Calculated properties

| crystal | symmetry | case | theory | remark | substitution energy [eV] |
|---|---|---|---|---|---|
| Ag3PS4 | Pmn21 | Rh substituting for P, 1 in 4 | r2SCAN | - | 1.59 |
| Mo2V2S5Te3 | P3m1 | Bi substituting for Te (site 1 of 3), 1 in 9 | r²SCAN+rVV10 | - | 1.04 |
| ZrGaSe | P4/nmm | P substituting for Se, 1 in 8 | GAM | - | 0.17 |
| trigonal Pb2ScBa3O9 | #164 | Sb_Pb center, 1 in 4 | r²SCAN+rVV10 | - | -4.48 |
| rhombohedral CuAg2Mg4 | #166 | Al_Mg center (11-fold site), 1 in 16 | HSE06 | - | 0.01 |
| MAX-phase GaNb2C | - | Ge_Ga center, 1 in 8 | LDA | doubtful: it includes the strain energy of another functional's geometry | -0.05 |
| Ga7Te10 | R32 | Al substituting for Te (site 1 of 5), 1 in 20 | AM05 | doubtful: it includes the strain energy of another functional's geometry | 2.22 |
| calcium titanate-type Al2MgO4 | - | P_O center (next to 2 Al and 2 Mg), 1 in 40 | PBEsol | - | 9.44 |